Q: What does harmonic transition-state theory on optB88-vdW//rev-vdW-DF2 give for the bond scission of adsorbed WI$_2$ that gives WI* and I* on tungsten (110) (remark: the same calculation in rev-vdW-DF2 missed its lab check on barriers; a bond is so stretched that an adsorbate may be little more than its pieces; the path may not begin at the reactant's pose)?
A: The log10(k$_1$/s⁻¹), forward step, T = 200 °C is 8.0, the log10(k$_1$/s⁻¹), forward step, T = 300 °C is 8.7 and the log10(k$_1$/s⁻¹), forward step, T = 400 °C is 9.3.

Q: What does r2SCAN with HSE06 band edges give for As on Pb's site in Pb2ZrTiO6 [R3m] (on the 3a site with 9 O neighbours at a mean 2.77 Å, in the growth that favours it most, with chemical potentials relative to the elements of -0.07 eV for As and -0.14 eV for Pb) (remark: not checked against measurements)?
A: The formation energy E$_f$ of the defect with charge +3 for a Fermi level at the top of the valence band is -2.16 eV, the formation energy E$_f$ of the defect with charge +1 for a Fermi level at the top of the valence band is -1.44 eV and the formation energy (E$_F$ = E$_g$/2) is 0.50 eV.

Q: What does RPBE ΔSCF on r2SCAN+rVV10 geometries give for an O atom (in OS; bonded to S, and to Ru of the surface) of reacted SOCl2 (split into OS (on Ru) and 2 × Cl (on Ru)) on Ru(0001)-(2×2) with 0.25 ML of O in hcp sites (coverage 0.99 × 10¹⁴ cm⁻²) (remark: other products may be lower)?
A: The oxygen 1s electron binding energy below the Fermi level after calibration against a single experimental peak is 529.98 eV.

Task: estimate the RPBE//rev-vdW-DF2 result for NH$_3$ on Mo(111) (remark: the same calculation in rev-vdW-DF2 missed its lab check).
Answer: adsorption energy E$_{ads}$ (negative = bound) -0.68 eV

Task: estimate the DD-PBE0 on HSE06 geometries result for yttrium in an interstitial position (Y$_\text{i}$) in c-Si (charge +1, spin 1, about C3v symmetry, nucleus: Si with 4 Si at 2.34 to 2.54 Å and 1 Y at 2.82 Å, 2.82 Å from the atom with the most spin, mean of 3 alike) (remark: the ground state is unsure).
Answer: net spin within the atom's Voronoi cell 0.075 electrons

Q: What does r2SCAN+rVV10 give for Hf-substituted perovskite CaTiO$_3$ (3 Hf on Ti sites per 8 formula units) (single stress-free SQS cell, P1, axes a$_{pc}$ ≤ b$_{pc}$ ≤ c$_{pc}$) (remark: this method missed its lab check; the cell is polar, so this may be a frozen ferroelectric's response)?
A: The soft-mode frequency along the a axis is 106 1/cm, the soft-mode wavenumber along b is 216 1/cm, the frequency of the soft mode polarized along c is 84 1/cm, the soft-mode fraction of the ionic dielectric constant along a is 0.20, the soft-mode fraction of the ionic dielectric constant along b is 0.17 and the Δε$_{soft}$/ε$_{ion}$ along c is 0.31.

Task: estimate the RPBE//rev-vdW-DF2 result for Rh(CH3C(O)CC(CH3)O)(acac) adsorbed on Al/Rh-terminated RhAl(110) (acac: acetylacetonate) (remark: the same calculation in rev-vdW-DF2 missed its lab check).
Answer: ΔE$_f$ [Rh(s), CH$_4$(g), H$_2$O(g), H$_2$(g) reference] 13.26 eV

Task: estimate the RPBE//rev-vdW-DF2 result for CHCF on Ir(111) (remark: the same calculation in rev-vdW-DF2 missed its lab check on binding energies).
Answer: adsorption Gibbs free energy ΔG$_{ads}$(T, p) at T = 200 °C and p = 10 Pa, harmonic approximation -1.63 eV, adsorption Gibbs free energy ΔG$_{ads}$(T, p) at T = 300 °C and p = 10 Pa, harmonic approximation -1.36 eV and adsorption Gibbs free energy ΔG$_{ads}$(T, p) at T = 400 °C and p = 10 Pa, harmonic approximation -1.10 eV

Task: estimate the LC-ωPBE-D3(BJ)/SMD//B3LYP-D4 with no outer waters result for the aqueous equilibrium [NbO(OH)4(H2O)]⁻ + C3H4O4 ⇌ [NbO(C3H2O4)(OH)2(H2O)]⁻ + 2 H2O (ligand, in any protonation state: malonate) (remark: not checked against measurements, and ωB97M-V/SMD's mean absolute error on binding constants is 8.1 log units).
Answer: log K at 25 °C 14.0

Task: estimate the r2SCAN result for an O atom (neighbours Ga at 1.84 Å (which has 4 O), In at 2.15 Å (6 O), In at 2.18 Å (4 O); 3.61 Å from the defect) at an O vacancy holding one H (charge -1; as H on metal; the missing O was bonded to 2 In and 1 Ga; nearest metals In at 1.8 Å, Ga at 2.1 Å, In at 2.4 Å, In at 3.5 Å and Ga at 3.5 Å) in amorphous InGaZnO4 (cooled at 270 K/ps) (remark: such values missed their lab check; a learned potential made the glass; it may ionize in a larger cell; metals trap two of the electrons, and in HSE06 such forms are almost never as stable as charge +1).
Answer: ¹⁷O quadrupole coupling constant (C_Q) 5.94 MHz and EFG asymmetry parameter η 0.30

Task: estimate the r2SCAN+rVV10 on rescaled rev-vdW-DF2 geometries result for Si-terminated TaSi$_2$(10-12) with one Ta atom 0.8 Å below the surface replaced by I (relaxed I position: off-site) (remark: the same calculation in rev-vdW-DF2 missed its lab check on pure metals; a host atom moved far off its site).
Answer: I-for-Ta substitutional energy with μ(I) = E(HI, gas) − ½E(H$_2$, gas) and μ(Ta) = E(solid Ta) per atom 0.77 eV

Q: What does r2SCAN on r2SCAN+rVV10 geometries give for an F atom (in F5Mo; bonded to Mo, and to Ti of the surface; one of 4 alike) of the adsorbed product of the step MoF6 → MoF5* + F* on bare TiN(100) surface (coverage 0.86 × 10¹⁴ cm⁻²) (remark: the program warned about the relaxation's electronic state; may be in another magnetic state; the product may have lower forms)?
A: The F Bader charge (ground state) is -0.72 e and the max–min spread in initial-state F 1s chemical shifts among like atoms is 0.08 eV.

Q: What does ωB97M-V//ωB97X-D3(BJ) give for gaseous ZrF2Cl2 (name: dichlorodifluorozirconium)?
A: The Zr 4d AO contribution to the excess-electron MO (optimized anion) is 66 %, the Zr 5s AO contribution to the excess-electron MO (optimized anion) is 18 %, the Cl 3p AO contribution to the excess-electron MO (optimized anion) is 6 %, the excess-electron orbital weight outside the occupied free-atom shells (relaxed anion) is 6 % and the rms radius of the anion orbital holding the extra electron after geometry relaxation is 1.7 angstrom.

Task: estimate the PW6B95-D3(BJ)//ωB97X-D3(BJ) result for the gas-phase formation of MoO(HCOO)Cl$_3$ and HCl from MoOCl$_4$ and HCOOH by protonolysis (remark: the same calculation in ωB97M-V missed its lab check on activation energies; the saddle lies below the separated products).
Answer: enthalpy barrier at 298 K with respect to the free reactants on the singlet potential energy surface -3.9 kJ mol⁻¹

Task: estimate the r2SCAN result for the hcp Ru(0001) / 11 atomic planes of Ta-terminated rock-salt TaN(111) / hcp Ru(0001) junction (bottom-up layer order, 4:3:4 surface meshes in the common cell, largest strain 0.3%, in-plane misorientation of close-packed rows 30° between layers 1 and 2 and 30° between layers 2 and 3) (remark: an idealized interface).
Answer: Bader charge transfer per unit area, bottom Ru (positive when this Ru donates electrons) -5.8 e/nm², net charge per unit area of the TaN from Bader analysis 11.7 e/nm² and net Bader charge of the upper Ru normalised to interface area -5.8 e/nm²

Q: What does ωB97M-V//ωB97X-D3(BJ) give for the gas-phase dissociation CF3CHO → CF2CHO + F (parent molecule: trifluoroacetaldehyde) (remark: not checked against measurements)?
A: The bond dissociation energy at 0 K is 4.81 eV.

Task: estimate the B3LYP-D4/C-PCM result for the intermediate in the aqueous cleavage of the Si-O bond of Si(CH3)2(OH)-OSiH3 (a cluster model of a low-k organosilicate) by acid hydrolysis with H3O⁺ (3 further explicit waters, etchant at 1 mol/L, associative path; at this point: adduct).
Answer: interatomic distance r(Si-O) for the bond to the departing group 1.937 angstrom

Task: estimate the PBE0-D3(BJ)//ωB97X-D3(BJ) result for the electron-induced dipolar dissociation of gaseous SiH$_2$(NH$_2$) into H⁻ and SiH(NH$_2$)⁺ (remark: not checked against measurements).
Answer: thermodynamic threshold (T = 0 K) 10.00 eV

Task: estimate the LAK on r2SCAN geometries result for a Ga atom (bonded to 5 O at 1.85 to 1.97 Å) in Ga$_2$O$_3$ with an amorphous structure (defect-free, melt-quenched sample 2) (remark: such values missed their lab check; a learned potential made the glass).
Answer: C_Q(⁷¹Ga) -5.3 MHz

Q: What does r2SCAN give for an O vacancy (charge +1; the missing O was bonded to 1 Ga and 3 Zn; nearest metals Zn at 1.4 Å, Zn at 2.1 Å, Zn at 2.2 Å, Ga at 2.3 Å and Zn at 3.4 Å) in amorphous gallium-zinc oxide (1:5 Ga:Zn) (remark: not checked against measurements; a learned potential made the glass; this form is never the stable one in HSE06)?
A: The rms width of the whole ESR spectrum from In, Ga and H hyperfine coupling is 2.9 mT, the standard deviation of the full EPR spectrum due to In, Ga and H hyperfine splittings excluding the largest-contributing nucleus is 2.3 mT and the spin participation ratio (as a fraction of a cell of about 150 atoms) is 0.065.

Q: What does transition-state theory on rev-vdW-DF2//r2SCAN+rVV10 give for PCl3 adsorbed on dried amorphous SiO$_2$ with 1.4 × 10¹⁴ free OH/cm² and strained, exposed surface Si (1.45 nm² supercell) (remark: not checked against measurements; one patch of a glass that a learned potential made; the slab has a lower form)?
A: The Arrhenius activation energy of molecular desorption at 250 °C is 0.42 eV, the decadic logarithm of the molecular desorption rate constant in s⁻¹ at 150 °C is 11.0, the decadic logarithm of the molecular desorption rate constant in s⁻¹ at 250 °C is 12.0, the decadic logarithm of the molecular desorption rate constant in s⁻¹ at 350 °C is 12.7 and the decadic logarithm of the molecular desorption rate constant in s⁻¹ at 450 °C is 13.1.

Task: estimate the HSE06 result for an O-O dimer formed by self-trapped holes (peroxide, defect charge +2) in a-In$_2$O$_3$ (localized within a few Å of a VBM O site, initial d(O–In) = 2.14, 2.21, 2.31, 2.31 Å) (remark: a learned potential made the glass; not checked against measurements, and a related check on crystals missed; one site in one model).
Answer: (2+/0) transition level below the conduction band 1.04 eV and (2+/0) transition level above the valence band 0.88 eV

Q: What does PBE0-D3(BJ)/SMD//B3LYP-D4 give for the attack of OH⁻, accompanied by N(CH$_3$)$_4$⁺, that cleaves the Si–O bond of Si(OH)F$_2$-OSiH$_3$ (a molecular model of SiO$_2$) in water (reactants plus 3 explicit H2O, preformed etchant complex conc. 1 M, associative mechanism) (remark: this method missed its lab check)?
A: The G(reactant complex) − G(separated reactants) at 25 °C is -43.2 kJ mol⁻¹, the free energy of TS1 with respect to the isolated reactants at 25 °C (Si–O formation with 2 H transfers) is 14.5 kJ mol⁻¹, the G(adduct intermediate) − G(separated reactants) at 25 °C is -53.2 kJ mol⁻¹, the Gibbs free energy of TS2 (Si–O bond cleavage) relative to the separated reactants at 25 °C is -2.1 kJ mol⁻¹ and the ΔG(separated reactants → product complex) at 25 °C is -41.1 kJ mol⁻¹.

Task: estimate the PBEsol on HSE06 geometries result for yttrium replacing silicon (Y$_\text{Si}$) in β-Si$_3$N$_4$ [P6$_3$/m] (charge 0, spin 1/2, about Cs symmetry, nucleus: Si with 4 N at 1.70 to 1.73 Å, 1.73 Å from the atom with the most spin) (remark: the isotropic part lacks core polarization).
Answer: Fermi-contact hyperfine coupling a for silicon-29 14.7 MHz and anisotropic part b of the silicon-29 hyperfine interaction (where A∥ = a + 2b) 0.41 MHz

Q: What does r2SCAN-D4//ωB97X-D3(BJ) give for gas-phase abstraction from RuCl4 by SiH3 to form RuCl3 and SiH3Cl (remark: the same calculation in ωB97M-V missed its lab check on transition metals' reaction enthalpies; a ground state's spin is unsure)?
A: The enthalpy change of the reaction at 298 K is -192.0 kJ mol⁻¹.

Q: What does PBE0-D3(BJ)//ωB97X-D3(BJ) give for the gas-phase ion-pair formation e⁻ + PCl2(NEt2) → PCl(NEt2)⁺ + Cl⁻ + e⁻ (remark: not checked against measurements)?
A: The thermodynamic threshold (T = 0 K) is 6.46 eV.

Q: What does rev-vdW-DF2//PBE0-D3(BJ) give for the gas-phase reaction HN(CH3)2 → CH3NHCH2 + H (remark: not checked against measurements)?
A: The reaction enthalpy Δ$_r$H at T = 298 K is 374.5 kJ mol⁻¹.

Task: estimate the r2SCAN result for the Si surface vacancy on CsCl-structured RuSi(110) with mixed Ru–Si termination (unreconstructed surface) (remark: not checked against measurements).
Answer: effective formation energy at 300 °C relative to the stoichiometric bulk crystal 2.46 eV

Q: What does r2SCAN+rVV10 give for a vacuum-separated Hf$_{0.5}$Zr$_{0.5}$O$_2$ (111) slab containing 5 cation planes and constructed from the non-centrosymmetric orthorhombic structure (space group Pca2_1) (polar axis c, Hf and Zr in alternate planes, at +3% biaxial strain, with 1 × (OH⁻ added on the positive face and H⁺ added on the negative face) per 48 Å² cell) (remark: not checked against measurements)?
A: The bulk stress σ$_{xx}$ at the same strain (x along the 7.36 Å in-plane cell edge, tension positive) is 8.70 GPa, the in-plane stress perpendicular to the 7.36 Å cell edge in the bulk crystal at the same strain (tensile positive) is 8.51 GPa and the magnitude of the in-plane shear component of the bulk stress tensor at the same strain (x along the 7.36 Å cell vector) is 1.16 GPa.

Q: What does RPBE//r2SCAN+rVV10 give for the etch step (*Ge)(*GeCl)(*Si)SiCl + HCl(g) → (*Ge)(*Si)SiCl2 + *GeHCl (HCl breaking the Si-Ge dimer bond) on 2×1-reconstructed Si$_{0.5}$Ge$_{0.5}$(100) surface, one Cl per dimer atom (1.22 nm² surface cell) (remark: not checked against measurements; one random arrangement of the alloy)?
A: The adsorption energy E$_{ads}$ prior to reaction, with negative values for exothermic adsorption is 0.05 eV and the product energy with respect to the separated reactants is 0.79 eV.

Task: estimate the CCSD(T)//PBE0-D3(BJ) result for the gas-phase reaction SnMeF3 → SnF3 + Me.
Answer: BDE at 298 K 306.4 kJ mol⁻¹

Q: What does CCSD(T)//ωB97X-D3(BJ) give for gaseous MoF5 (name: molybdenum pentafluoride) (remark: not checked against measurements; a large triples correction)?
A: The vertical IP is 10.38 eV and the negative-ion vertical detachment energy is 3.92 eV.